First-principles data

gaseous CoCp(py), name: (cyclopentadienyl)(pyridine)cobalt
functional: ωB97M-V//ωB97X-D3(BJ)
remark: spin-contaminated
E(anion//anion) − E(anion//neutral): -0.24 eV